DFT results

| formula | symmetry | functional | density of states at the Fermi level [per eV per atom] |
|---|---|---|---|
| Y2Ir2Ge | C2/c | r²SCAN | 0.66 |